Simulation summary

| Crystal | Method | Remark | Result |
|---|---|---|---|
| the reaction BHN(CH3)2* → BN(CH3)2* + H* on Mo(110) | harmonic transition-state theory on RPBE//rev-vdW-DF2 | - | log10 of the forward rate coefficient in s⁻¹ at 200 °C 10.3; log10 of the forward rate coefficient in s⁻¹ at 300 °C 10.9; log10 of the forward rate coefficient in s⁻¹ at 400 °C 11.2; log10 of the backward rate constant in site⁻¹ s⁻¹ at 300 °C and unit coverages 9.9 |
| the reaction Al(CH3)F* → Al(CH3)* + F* on Ru(0001) | harmonic transition-state theory on optB88-vdW//rev-vdW-DF2 | the same calculation in rev-vdW-DF2 missed its lab check on barriers | log10 of the forward rate coefficient in s⁻¹ at 200 °C 2.5; log10 of the forward rate coefficient in s⁻¹ at 300 °C 4.4; log10 of the forward rate coefficient in s⁻¹ at 400 °C 5.7; log10 of the backward rate constant in site⁻¹ s⁻¹ at 300 °C and unit coverages 11.8 |
| reaction of adsorbed cyclo[CCH2CH2CHCHCH2CH2CH] with adsorbed O to adsorbed cyclo[CCH2CH2CHCHCHCH2CH] and OH on Rh(211) | harmonic transition-state theory on RPBE//rev-vdW-DF2 | a lower path, on which other bonds change too, may exist | common logarithm of the rate constant of the forward reaction in s⁻¹ per site, at 200 °C and unit coverages -5.5; common logarithm of the rate constant of the forward reaction in s⁻¹ per site, at 300 °C and unit coverages -2.4; common logarithm of the rate constant of the forward reaction in s⁻¹ per site, at 400 °C and unit coverages -0.2; log10 of the backward rate constant in site⁻¹ s⁻¹ at 300 °C and unit coverages -4.9 |